Calculated properties

Al2O3 (C2/m) by r²SCAN → electron mass (along b) 0.42 m_e, electron mass (at 21° from [10−1]) 0.43 m_e, electron mass (at 3° from [101]) 0.46 m_e
Bi3Ag2NaS6 (C2/m) by r²SCAN → electron mass (at 20° from [10−1]) 1.9 m_e, electron mass (across that direction) 0.19 m_e
InRb3Cs2Cl6 (C2/m) by r²SCAN+rVV10 → electron mass (along b) 0.52 m_e, electron mass (along c) 0.78 m_e, electron mass (normal to the bc plane) 4.2 m_e
PdKCsS2 (Imm2) by r²SCAN+rVV10 → electron mass (along a) 0.66 m_e, electron mass (along b) 1.1 m_e, electron mass (along c) 8.8 m_e